{"compound": "C6H3Cl2OTl", "space_group": "P21/c", "method": "r2SCAN+rVV10 shifted to the HSE06 gap", "n (λ = 589 nm, E at 23° to a)": 1.77, "principal refractive index at 589 nm (axis inclined 28° to c)": 2.05, "n (E ∥ b, λ = 589 nm)": 2.18}
{"compound": "BaAg2AlF8", "space_group": "P-1", "method": "r2SCAN shifted to the HSE06 gap", "real part of the refractive index for E ∥ c at 589 nm": 1.16, "n (λ = 589 nm, E at 18° to a)": 1.59, "refractive index at 589 nm for light polarized at 24° to b": 1.66}
{"compound": "CoMn3(PO4)4", "space_group": "Pm", "method": "r2SCAN+U shifted to the HSE06 gap", "n (λ = 589 nm, E at 27° to a)": 2.02, "n (E ∥ b, λ = 589 nm)": 2.10, "principal refractive index at 589 nm (axis inclined 27° to c)": 2.12}
{"compound": "Li2Cu2Br5", "space_group": "P-1", "method": "r2SCAN+rVV10 shifted to the HSE06 gap", "refractive index at 589 nm for light polarized at 60° to b": 0.10, "n (λ = 589 nm, E at 13° to a)": 1.74, "refractive index at 589 nm for light polarized at 32° to b": 1.87}
{"compound": "TlNiO3", "space_group": "P21/c", "method": "r2SCAN+U shifted to the HSE06 gap", "refractive index at 589 nm for light polarized along a": 3.02, "n (E ∥ b, λ = 589 nm)": 3.23, "n(589 nm, E ⊥ ab)": 3.70}
{"compound": "Tl5CoCl8", "space_group": "I-4m2", "method": "r2SCAN+U+rVV10 shifted to the HSE06 gap", "refractive index for 589 nm light polarised normal to the c axis": 1.91, "real part of the refractive index for E ∥ c at 589 nm": 1.97}
{"compound": "HfZr3Se8", "space_group": "R-3m", "method": "r2SCAN+rVV10 shifted to the HSE06 gap", "refractive index for 589 nm light polarised normal to the c axis": 4.70, "real part of the refractive index for E ∥ c at 589 nm": 3.52}
{"compound": "CsCO3", "space_group": "P21/c", "method": "r2SCAN shifted to the HSE06 gap", "principal refractive index at 589 nm (axis inclined 15° to c)": 1.54, "n (λ = 589 nm, E at 16° to a)": 1.62, "n (E ∥ b, λ = 589 nm)": 1.62}
{"compound": "Li5AmO5", "space_group": "C2/m", "method": "r2SCAN shifted to the HSE06 gap", "refractive index at 589 nm for light polarized at 22° to b": 1.93, "n (λ = 589 nm, E at 37° to a)": 1.94, "principal refractive index at 589 nm (axis inclined 50° to c)": 1.99}
{"compound": "RbLa2Br6", "space_group": "C2/m", "method": "r2SCAN+rVV10 shifted to the HSE06 gap", "refractive index at 589 nm for light polarized at 7° to b": 1.91, "refractive index at 589 nm nearly normal to the ab plane": 1.97, "n (λ = 589 nm, E at 7° to a)": 2.06}
{"compound": "CuInZrSe2S", "space_group": "Cmcm", "method": "r2SCAN shifted to the HSE06 gap", "refractive index at 589 nm for light polarized along a": 4.01, "n (E ∥ b, λ = 589 nm)": 3.72, "real part of the refractive index for E ∥ c at 589 nm": 4.90}
{"compound": "SrBi2F8", "space_group": "C2/m", "method": "r2SCAN shifted to the HSE06 gap", "principal refractive index at 589 nm (axis inclined 29° to c)": 1.74, "n (λ = 589 nm, E at 17° to a)": 1.76, "n (E ∥ b, λ = 589 nm)": 1.77}
{"compound": "LaCuMnSe3", "space_group": "P21/m", "method": "r2SCAN shifted to the HSE06 gap", "refractive index (589 nm, nearly ⊥ bc plane)": 3.19, "refractive index at 589 nm for light polarized at 6° to b": 3.24, "principal refractive index at 589 nm (axis inclined 8° to c)": 3.27}
{"compound": "Na3UGe2Te6", "space_group": "C2/m", "method": "r2SCAN+rVV10 shifted to the HSE06 gap", "refractive index at 589 nm nearly normal to the ab plane": 3.07, "n (λ = 589 nm, E at 4° to a)": 3.88, "n (E ∥ b, λ = 589 nm)": 3.94}
{"compound": "CaAgP3O9", "space_group": "P-1", "method": "r2SCAN shifted to the HSE06 gap", "n (λ = 589 nm, E at 36° to a)": 1.64, "principal refractive index at 589 nm (axis inclined 44° to c)": 1.66, "refractive index at 589 nm for light polarized at 41° to b": 1.67}
{"compound": "KLiPa2S5", "space_group": "I4/mcm", "method": "r2SCAN shifted to the HSE06 gap", "refractive index for 589 nm light polarised normal to the c axis": 1.80, "real part of the refractive index for E ∥ c at 589 nm": 2.49}
{"compound": "ZrP2S6", "space_group": "P42/m", "method": "r2SCAN shifted to the HSE06 gap", "refractive index for 589 nm light polarised normal to the c axis": 2.56, "real part of the refractive index for E ∥ c at 589 nm": 2.80}
{"compound": "K2TlCrCl6", "space_group": "P21/c", "method": "r2SCAN+U+rVV10 shifted to the HSE06 gap", "n (λ = 589 nm, E at 6° to a)": 1.91, "refractive index at 589 nm nearly normal to the ab plane": 1.92, "n (E ∥ b, λ = 589 nm)": 1.93}
{"compound": "ZnCrTi(PO4)3", "space_group": "R3c", "method": "r2SCAN+U shifted to the HSE06 gap", "refractive index for 589 nm light polarised normal to the c axis": 1.82, "real part of the refractive index for E ∥ c at 589 nm": 1.85}
{"compound": "Rb4LiI5", "space_group": "R-3m", "method": "r2SCAN+rVV10 shifted to the HSE06 gap", "refractive index for 589 nm light polarised normal to the c axis": 1.79, "real part of the refractive index for E ∥ c at 589 nm": 1.80}
{"compound": "K2CoPt2O6", "space_group": "C2/m", "method": "r2SCAN+U shifted to the HSE06 gap", "n(589 nm, E ⊥ ab)": 2.00, "refractive index at 589 nm for light polarized along a": 2.36, "n (E ∥ b, λ = 589 nm)": 2.37}
{"compound": "C12H19NO7", "space_group": "P21", "method": "r2SCAN+rVV10 shifted to the HSE06 gap", "n (λ = 589 nm, E at 33° to a)": 1.57, "n (E ∥ b, λ = 589 nm)": 1.58, "principal refractive index at 589 nm (axis inclined 51° to c)": 1.65}
{"compound": "AuF4", "space_group": "Fdd2", "method": "r2SCAN shifted to the HSE06 gap", "refractive index at 589 nm for light polarized along a": 3.23, "n (E ∥ b, λ = 589 nm)": 3.58, "real part of the refractive index for E ∥ c at 589 nm": 2.70}
{"compound": "K2GaSbBr6", "space_group": "R3", "method": "r2SCAN shifted to the HSE06 gap + spin-orbit coupling", "refractive index for 589 nm light polarised normal to the c axis": 2.92, "real part of the refractive index for E ∥ c at 589 nm": 2.89}
{"compound": "PbN2S2", "space_group": "P212121", "method": "r2SCAN+rVV10 shifted to the HSE06 gap", "refractive index at 589 nm for light polarized along a": 2.95, "n (E ∥ b, λ = 589 nm)": 2.84, "real part of the refractive index for E ∥ c at 589 nm": 3.48}
{"compound": "AgPu(SO4)2", "space_group": "C2/m", "method": "r2SCAN shifted to the HSE06 gap", "n (λ = 589 nm, E at 5° to a)": 1.66, "n (E ∥ b, λ = 589 nm)": 1.68, "refractive index at 589 nm nearly normal to the ab plane": 1.70}
{"compound": "LaV2O6(IO3)", "space_group": "Pbcm", "method": "r2SCAN shifted to the HSE06 gap", "refractive index at 589 nm for light polarized along a": 2.15, "n (E ∥ b, λ = 589 nm)": 2.18, "real part of the refractive index for E ∥ c at 589 nm": 2.10}
{"compound": "KCeGeS4", "space_group": "P21", "method": "r2SCAN+rVV10 shifted to the HSE06 gap", "refractive index at 589 nm nearly normal to the ab plane": 2.05, "n (E ∥ b, λ = 589 nm)": 2.10, "n (λ = 589 nm, E at 4° to a)": 2.14}
{"compound": "Ba2HCl3", "space_group": "Ibam", "method": "r2SCAN+rVV10 shifted to the HSE06 gap", "refractive index at 589 nm for light polarized along a": 1.82, "n (E ∥ b, λ = 589 nm)": 1.83, "real part of the refractive index for E ∥ c at 589 nm": 1.82}
{"compound": "BiCr2TaO8", "space_group": "Cmmm", "method": "r2SCAN+U shifted to the HSE06 gap", "refractive index at 589 nm for light polarized along a": 2.85, "n (E ∥ b, λ = 589 nm)": 2.35, "real part of the refractive index for E ∥ c at 589 nm": 2.96}
{"compound": "Ag2CuAsO4", "space_group": "P1", "method": "r2SCAN shifted to the HSE06 gap", "principal refractive index at 589 nm (axis inclined 59° to c)": 2.28, "refractive index at 589 nm for light polarized at 33° to b": 2.35, "n (λ = 589 nm, E at 49° to a)": 2.66}
{"compound": "KMgVF6", "space_group": "Imma", "method": "r2SCAN+U shifted to the HSE06 gap", "refractive index at 589 nm for light polarized along a": 1.42, "n (E ∥ b, λ = 589 nm)": 1.40, "real part of the refractive index for E ∥ c at 589 nm": 1.42}